First-principles data

formula  space group  case  theory  remark  result
LiGaGe  P6₃mc, hexagonal  (112̄0) face, d_slab = 10.5 Å  DFT-PBEsol  doubtful  density of states N(E) averaged over approximately EF ± 0.2 eV 0.121 states/eV per atom
Ge₃SnSi₂N₈  R3̄m, rhombohedral  -  PET-OMAD-S (machine-learned potential)  -  volume 9.9 A^3/atom
chalcopyrite BeSnAs₂  -  neutral point defect V_As, supercell of 32 atoms  LAK  -  net spin magnetisation per cell 1 μ_B; maximum site-projected spin moment 0.136 μ_B
InGaAl₂O₆  R3, rhombohedral  neutral point defect In_Ga, pure-element reservoirs, 40-atom supercell  DFT-PBE  doubtful: it includes the strain energy of another functional's geometry  E_f 1.24 eV